Formula; Symmetry; Theory; Volume [Å^3/atom]
BeAg2SnTe4; I-42m; DFT-HSE06; 30.3
Al4CN2O; I-42m; optB88-vdW; 11.2